amorphous SiO₂ with 4.1 OH per 100 Å² of surface, H2O adsorbed on a full inhibitor layer of HCOOH (bound by HCOOH + OH* → CHO2* + H2O; 4.1 per nm²), 1.45 nm² surface unit cell, gas-phase pressure of 10 Pa; transition-state theory on optB88-vdW//r2SCAN+rVV10 (remark: r2SCAN+rVV10 missed its lab check on layers' densities and losses; one patch of a glass that a learned potential made; the reference surface relaxed to a lower form; the slab has a lower form); log10 of the equilibrium fractional coverage by the intact molecule at 250 °C, ignoring reactions -5.7
bare Mo(110) slab, HfCl4 adsorbed on a full inhibitor layer of acetic acid (bound by AcOH → C2H3O* + O* + ½ H2; 3.9 per nm²), 1.54 nm² surface unit cell, gas-phase pressure of 10 Pa; transition-state theory on optB88-vdW//r2SCAN+rVV10 (remark: not checked against measurements; with estimated vibrations); log10 of the equilibrium fractional coverage by the intact molecule at 250 °C, ignoring reactions 0.0
amorphous Al2O3 with 7.2 OH per nm², tetrakis(dimethylamido)molybdenum adsorbed on a full inhibitor layer of bis(dimethylamino)dimethylsilane (bound by SiMe2(NMe2)2 + H* → SiC4H12N* + C2H7N; 1.8 per nm²), 1.11 nm² cell, gas at 10 Pa; transition-state theory on HSE06-D3(BJ)//r2SCAN+rVV10 (remark: not checked against measurements; one patch of a glass that a learned potential made; the slab has a lower form; with estimated vibrations); log10 of the equilibrium fractional coverage by the intact molecule at 250 °C, ignoring reactions -9.1
bare W(110) slab, MoCl5 adsorbed on a full inhibitor layer of butylamine (bound by BuNH2 → C4H10N* + ½ H2; 6.1 per nm²), less one molecule per cell,, 1.48 nm² surface unit cell, gas-phase pressure of 10 Pa; transition-state theory on r2SCAN+rVV10 (remark: not checked against measurements; it binds more strongly between the inhibitors; the adsorbed precursor is ionized, so this holds only at about one per cell; with estimated vibrations); log10 of the equilibrium fractional coverage by the intact molecule at 400 °C, ignoring reactions -0.3
amorphous TiO₂ with 4.1 OH per 100 Å² of surface, pyridine adsorbed, 1.46 nm² surface unit cell, gas-phase pressure of 10 Pa; transition-state theory on ωB97M-V//r2SCAN+rVV10 (remark: not checked against measurements; one patch of a glass that a learned potential made); log10 of the equilibrium fractional coverage by the intact molecule at 250 °C, ignoring reactions -0.6
bare Cu(111) slab, tricarbonyl(trimethylenemethane)ruthenium adsorbed on a full inhibitor layer of 1-octanethiol (bound by OctSH → C8H17S* + ½ H2; 6.1 per nm²), 1.48 nm² surface unit cell, gas-phase pressure of 10 Pa; transition-state theory on rev-vdW-DF2//r2SCAN+rVV10 (remark: not checked against measurements; with estimated vibrations); log10 of the equilibrium fractional coverage by the intact molecule at 250 °C, ignoring reactions -11.8
Cu₂O(100) surface bearing 5.6 bridging OH groups per nm², representing the native oxide of copper, H2O adsorbed on a full inhibitor layer of butylphosphonic acid (bound by BuPO3H2 + OH* → PC4H10O3* + H2O; 5.6 per nm²), 1.43 nm² surface unit cell, gas-phase pressure of 10 Pa; transition-state theory on rev-vdW-DF2//r2SCAN+rVV10 (remark: r2SCAN+rVV10 missed its lab check on layers' densities and losses); log10 of the equilibrium fractional coverage by the intact molecule at 250 °C, ignoring reactions -8.7
bare Ru(0001), tetrakis(ethylmethylamido)hafnium adsorbed on a full inhibitor layer of aniline (bound by aniline → C6H6N* + ½ H2; 1.9 per nm²), less one molecule per cell,, 1.57 nm² cell, gas at 10 Pa; transition-state theory on r2SCAN+rVV10 (remark: not checked against measurements; with estimated vibrations); log10 of the equilibrium fractional coverage by the intact molecule at 250 °C, ignoring reactions 0.0
amorphous HfO2 with 6.7 OH per nm², methoxo(methyl)bis(methylcyclopentadienyl)hafnium adsorbed on a full inhibitor layer of aniline (bound by aniline + OH* → C6H6N* + H2O; 4.2 per nm²), 1.19 nm² cell, gas at 10 Pa; transition-state theory on optB88-vdW//r2SCAN+rVV10 (remark: not checked against measurements; one patch of a glass that a learned potential made; with estimated vibrations); log10 of the equilibrium fractional coverage by the intact molecule at 250 °C, ignoring reactions -6.0
a-Si₃N₄ surface bearing 4.3 NH₂ groups and 4.3 NH groups per nm², C6H6 adsorbed, 1.16 nm² surface unit cell, gas-phase pressure of 10 Pa; transition-state theory on rev-vdW-DF2//r2SCAN+rVV10 (remark: not checked against measurements; one patch of a glass that a learned potential made; the slab has a lower form); log10 of the equilibrium fractional coverage by the intact molecule at 250 °C, ignoring reactions -7.2
AlN(0001) with 0.75 ML NH₂ + 0.25 ML NH₃ on the surface Al atoms, methoxo(methyl)bis(methylcyclopentadienyl)hafnium adsorbed, 1.00 nm² surface unit cell, gas-phase pressure of 10 Pa; transition-state theory on r2SCAN+rVV10 (remark: not checked against measurements; the polar slab has an unscreened field); log10 of the equilibrium fractional coverage by the intact molecule at 250 °C, ignoring reactions -7.1
bare Co(0001) slab, tetrakis(dimethylamido)hafnium adsorbed on a full inhibitor layer of butanethiol (bound by BuSH → C4H9S* + ½ H2; 6.1 per nm²), 1.47 nm² surface unit cell, gas-phase pressure of 10 Pa; transition-state theory on optB88-vdW//r2SCAN+rVV10 (remark: not checked against measurements; with estimated vibrations); log10 of the equilibrium fractional coverage by the intact molecule at 250 °C, ignoring reactions -9.4
a-WO₃ surface (4.1 OH nm⁻²) representing the native oxide of tungsten, 3-hexyne adsorbed, 1.46 nm² surface unit cell, gas-phase pressure of 10 Pa; transition-state theory on ωB97M-V//r2SCAN+rVV10 (remark: not checked against measurements; one patch of a glass that a learned potential made); log10 of the equilibrium fractional coverage by the intact molecule at 250 °C, ignoring reactions -5.0
amorphous Ta₂O₅ with 4.7 OH per 100 Å² of surface, HfCl4 adsorbed on a full inhibitor layer of acetic acid (bound by AcOH + OH* → C2H3O2* + H2O; 3.9 per nm²), less one molecule per cell,, 1.27 nm² surface unit cell, gas-phase pressure of 10 Pa; transition-state theory on HSE06-D3(BJ)//r2SCAN+rVV10 (remark: not checked against measurements; one patch of a glass that a learned potential made; the slab has a lower form; with estimated vibrations); log10 of the equilibrium fractional coverage by the intact molecule at 250 °C, ignoring reactions 0.0
clean (100) surface of TiN, (2,4-dimethylpentadienyl)(ethylcyclopentadienyl)ruthenium adsorbed on a full inhibitor layer of pyridine (bound by pyridine → C5H4N* + ½ H2; 4.5 per nm²), less one molecule per cell,, 1.78 nm² surface unit cell, gas-phase pressure of 10 Pa; transition-state theory on optB88-vdW//r2SCAN+rVV10 (remark: not checked against measurements; its electronic state is in doubt; with estimated vibrations); log10 of the equilibrium fractional coverage by the intact molecule at 250 °C, ignoring reactions -7.5